DFT results

Formula & Space group & Theory & Density of electronic states g(E) within roughly 0.4 eV on either side of the Fermi level [states/eV per atom] \\
\hline
Hf4Zr2CO2 & C2/m & LDA & 0.766 \\